Calculated properties

r2SCAN+rVV10 run on SiO₂(101) (α-cristobalite, 4.9 single silanols/nm²), band of the O-H stretch of hydrogen-bonded OH bonded to Si (one mode per cell) at the reacting site before the step O-Hf(OMe)3* → O-HfH(OMe)2* + H2C=O (earlier: Hf(OMe)4 monomer binds at O-H and loses OMe as MeOH), in-plane cell area of 1.6 nm² finished: mean length of the stretching bonds = 0.981 Å, Cartesian force constant between the bond's two atoms (along the bond) = 40.6 eV/Å², hydrogen-bond length from H to O = 1.81 Å